formula & symmetry & system & expt. & method & remark & result \\
\hline
AsGaSe$_{2}$Te & R3m, no. 160 & - & - & rev-vdW-DF2 & - & volume 25 Å³ per atom \\
AgCo & P$\bar{6}$m2, no. 187 & - & - & PBE & - & formation energy 0.4 eV per atom \\
TaNbCN & Pmm2, no. 25 & +1.2% biaxial strain in the (010) plane & - & PBEsol & without LO-TO splitting & highest zone-center phonon 619 cm⁻¹ \\
MnNiGaSn & F$\bar{4}$3m, no. 216 & - & - & PW91 & - & density of states within about 0.2 eV of the Fermi level 0.417 states/eV per atom; mean Fermi velocity 4.726 10⁵ m/s; spin polarisation near the Fermi level 16.03 %; largest spin moment on one atom 3.825 μB \\
CaGe$_{2}$ & I4/mmm, no. 139 & - & - & LDA & - & bulk modulus 58 GPa \\
Mn$_{2}$AuGa & P4/mmm, no. 123 & - & - & LDA & - & density of states within about 0.4 eV of the Fermi level 0.671 states/eV per atom; largest spin moment on one atom 3.361 μB \\
GaAlNAs & P3m1, no. 156 & -2% biaxial strain in the (0001) plane & - & PBE & - & lattice constant a 3.537 Å; lattice constant c 18.21 Å; density 4.688 g/cm³; mean distance to the nearest neighbour 2.093 Å; shortest distance from As to its first shell of neighbours 2.341 Å; longest distance from As to its first shell of neighbours 2.514 Å \\
Fe & I4/mmm, no. 139 & +6.75% shear strain between [100] and [001] & unstrained Fe (γ (fcc)): ordered moment = 0.7 μB (for Fe, precipitates in fcc copper, 1.5-4.6 K, neutron diffraction) & SCAN & - & density of states within about 0.4 eV of the Fermi level 1.046 states/eV per atom; largest spin moment on one atom 2.183 μB \\